Computed values

According to PET-OMat-S+D3(BJ) (machine-learned potential), ZrSnS₄ (#164) (2/2 SL) has a mean lattice thermal conductivity at 300 K of 7.966 W/(m K), a lattice thermal conductivity across the c axis at 300 K of 11.46 W/(m K), a lattice thermal conductivity along the c axis at 300 K of 0.981 W/(m K) and a mean lattice thermal conductivity at 300 K with a single isotope of each element of 8.145 W/(m K).
According to OFR2, Z-phase NbCrN (uniaxial strain ε = +2% along [001]) has a density of states within about 0.2 eV of the Fermi level of 0.372 states/eV per atom, an energy relative to the unstrained cell of 5.952 meV/atom and a uniaxial stress, positive in tension of 8.541 GPa.
According to r2SCAN meta-GGA, LuScNb₂O₈ (#8) has a calculated band gap of 3.72 eV.
According to HSE06 hybrid DFT, NaK₂Cl₃ (#139) has a calculated band gap of 6.21 eV.
At the r2SCAN0 level, BeZnTe₂ (#160) shows a calculated smallest direct gap of 3.988 eV.
According to PET-OMat-S (machine-learned potential), In₂Al₂PSb₃ (#160) (-1% biaxial strain parallel to (0001)) (remark: without LO-TO splitting) has a top optical phonon of 403 cm⁻¹.
According to DFT (PBEsol), GaSb₃N₃As (#156) has a lowest optical phonon at the zone centre (negative if imaginary) of 15.56 cm⁻¹.
At the PET-OMAD-S (machine-learned potential) level, Ta2Si (I4/mcm) shows a volume of 15.8 Å³ per atom.
According to DFT (PBEsol), LaNaOSe (#129) has a shear modulus (Hill average) of 31.84 GPa, a Young's modulus (Hill average) of 80.96 GPa, an elastic constant C11 of 118.9 GPa, an elastic constant C12 of 33.95 GPa and an elastic constant C13 of 36.04 GPa.
According to AM05, NbP₂ (#12) (uniaxial strain ε = +1.2% along [010]) has an energy relative to the unstrained cell of 1.553 meV/atom and a uniaxial stress, positive in tension of 2.898 GPa.
At the r2SCAN meta-GGA level, Fe4Al3 (I4/mmm) (+1.5% uniaxial strain along [001]) shows a density of states within about 0.2 eV of the Fermi level of 0.458 states/eV per atom, a spin polarisation near the Fermi level of -21.89 %, a largest spin moment on one atom of 2.652 μB, an energy relative to the unstrained cell of 1.066 meV/atom and a uniaxial stress, positive in tension of 1.817 GPa.
At the SevenNet-l3i5 (machine-learned potential) level, CaSnS₂ (#123) shows an energy of formation of -1.26 eV per atom.